Calculated properties

SevenNet-0 (machine-learned potential) gives ordered Zr3Co2Si1.5Ge1.5 in Amm2, orthorhombic (remark: without LO-TO splitting) a maximum zone-center phonon frequency (no LO-TO splitting) of 377 cm-1.
DFT (PBEsol) gives La5Cu4Al in P4/mmm (remark: without LO-TO splitting) a maximum zone-center phonon frequency (no LO-TO splitting) of 218 cm-1.
PET-OMat-S (machine-learned potential) gives Heusler MnNi2Sb in Fm-3m (remark: without LO-TO splitting) a maximum zone-center phonon frequency (no LO-TO splitting) of 195 cm-1.
DFT (PBEsol) predicts that ScZrRuIn in P4mm, tetragonal (remark: without LO-TO splitting) has a maximum zone-center phonon frequency (no LO-TO splitting) of 266 cm-1.
r2SCAN+D3(BJ) predicts that C4HClN2S2 in P21/c, monoclinic (remark: without LO-TO splitting) has a maximum zone-center phonon frequency (no LO-TO splitting) of 3171 cm-1.
SevenNet-l3i5 (machine-learned potential) gives GeBi2S4 in I-4m2, tetragonal (remark: without LO-TO splitting) a maximum zone-center phonon frequency (no LO-TO splitting) of 214 cm-1.
DFT (PBEsol) gives Ba2Pd2TeSeO12 in C2, monoclinic (remark: without LO-TO splitting) a maximum zone-center phonon frequency (no LO-TO splitting) of 660 cm-1.
MACE-MPA-0 (machine-learned potential) predicts that ZrAlMoN3 in I4mm, tetragonal (remark: without LO-TO splitting) has a maximum zone-center phonon frequency (no LO-TO splitting) of 538 cm-1.